{"compound": "c-BN", "system": "B(N), charge 0, spin 1, about Cs symmetry, nucleus: N with 4 B at 1.56 to 1.57 Å, 2.53 Å from the atom with the most spin, mean of 2 alike", "method": "DFT-HSE06", "remark": "the ground state is unsure", "isotropic hyperfine parameter A_iso of ¹⁴N [MHz]": 4.91, "¹⁴N dipolar HFCC A_dip (A∥ = A_iso + 2A_dip) [MHz]": 1.48, "¹⁴N nuclear quadrupole coupling constant [MHz]": -0.19, "quadrupolar asymmetry parameter ηQ": 0.20, "net spin within the atom's Voronoi cell [electrons]": 0.048, "Ns↑ − Ns↓ in the atom's PAW sphere [electrons]": 0.004}
{"compound": "hexagonal GaN", "system": "As(N)-Be(Ga) complex, charge 0, spin 1/2, about Cs symmetry, nucleus: N with 1 Be at 1.73 Å and 3 Ga at 1.95 to 1.97 Å, 2.99 Å from the atom with the most spin, mean of 2 alike", "method": "r²SCAN on HSE06 geometries", "remark": "in a test radical the isotropic part was over 25% off the all-electron value", "isotropic hyperfine parameter A_iso of ¹⁴N [MHz]": 13.9, "¹⁴N dipolar HFCC A_dip (A∥ = A_iso + 2A_dip) [MHz]": 3.91}
{"compound": "wurtzite AlN", "system": "B(Al)-C(N) complex, charge +2, spin 1/2, about Cs symmetry, nucleus: N with 1 C at 1.53 Å and 3 Al at 1.88 to 2.02 Å, 1.53 Å from the atom with the most spin", "method": "DFT-HSE06", "isotropic hyperfine parameter A_iso of ¹⁴N [MHz]": 0.02, "¹⁴N dipolar HFCC A_dip (A∥ = A_iso + 2A_dip) [MHz]": 4.35, "¹⁴N nuclear quadrupole coupling constant [MHz]": 3.57, "quadrupolar asymmetry parameter ηQ": 0.27, "net spin within the atom's Voronoi cell [electrons]": 0.075, "Ns↑ − Ns↓ in the atom's PAW sphere [electrons]": 0.001}
{"compound": "α-quartz GeO2", "system": "N(O)-H(i) complex, charge +1, spin 1/2, about C1 symmetry, nucleus: N with 1 H at 1.04 Å and 2 Ge at 1.91 to 1.92 Å, part of the defect and with the most spin", "method": "PBEsol on HSE06 geometries", "isotropic hyperfine parameter A_iso of ¹⁴N [MHz]": 25.4, "¹⁴N dipolar HFCC A_dip (A∥ = A_iso + 2A_dip) [MHz]": 36.7, "¹⁴N nuclear quadrupole coupling constant [MHz]": 2.39, "net spin within the atom's Voronoi cell [electrons]": 0.728}
{"compound": "sinoite (Si2N2O)", "system": "B(Si)-N(O) complex, charge 0, spin 1, about C1 symmetry, nucleus: N with 1 B at 1.56 Å and 2 Si at 1.73 Å, 2.45 Å from the atom with the most spin", "method": "PBEsol on HSE06 geometries", "isotropic hyperfine parameter A_iso of ¹⁴N [MHz]": 7.81, "¹⁴N dipolar HFCC A_dip (A∥ = A_iso + 2A_dip) [MHz]": 4.02, "¹⁴N nuclear quadrupole coupling constant [MHz]": -1.55, "net spin within the atom's Voronoi cell [electrons]": 0.157}
{"compound": "beta-Si3N4", "space_group": "P63/m", "system": "Ir on Si's site, charge 0, spin 1/2, about Cs symmetry, nucleus: N with 2 Si at 1.71 Å and 1 Ir at 1.86 Å, 1.86 Å from the atom with the most spin", "method": "PBEsol on HSE06 geometries", "isotropic hyperfine parameter A_iso of ¹⁴N [MHz]": 9.74, "¹⁴N dipolar HFCC A_dip (A∥ = A_iso + 2A_dip) [MHz]": 4.51, "¹⁴N nuclear quadrupole coupling constant [MHz]": 0.61, "net spin within the atom's Voronoi cell [electrons]": 0.080}
{"compound": "ordered Hf0.5Zr0.5O2", "space_group": "Pc", "system": "N(O)-N(O) complex, polar orthorhombic phase, Hf and Zr in alternate (001) planes, charge +1, spin 1/2, on the O site with 1 Hf and 2 Zr at a mean 2.11 Å and the O site with 1 Hf and 2 Zr at a mean 2.11 Å, about C1 symmetry, nucleus: N with 1 N at 1.36 Å, 1 Zr at 2.06 Å and 1 Hf at 2.16 Å, part of the defect and with the most spin", "method": "DD-PBE0 on HSE06 geometries", "isotropic hyperfine parameter A_iso of ¹⁴N [MHz]": 17.8, "¹⁴N dipolar HFCC A_dip (A∥ = A_iso + 2A_dip) [MHz]": 27.3, "¹⁴N nuclear quadrupole coupling constant [MHz]": -4.32, "net spin within the atom's Voronoi cell [electrons]": 0.543}
{"compound": "m-ZrO2", "system": "La(Zr)-N(O) complex, charge -1, spin 1/2, on the O site with 4 Zr at a mean 2.21 Å, about C1 symmetry, nucleus: N with 3 Zr at 2.19 to 2.28 Å and 1 La at 2.44 Å, part of the defect and with the most spin", "method": "DD-PBE0 on HSE06 geometries", "remark": "this charge is never the stable one", "isotropic hyperfine parameter A_iso of ¹⁴N [MHz]": 17.3, "¹⁴N dipolar HFCC A_dip (A∥ = A_iso + 2A_dip) [MHz]": 36.4, "¹⁴N nuclear quadrupole coupling constant [MHz]": 5.71, "net spin within the atom's Voronoi cell [electrons]": 0.810}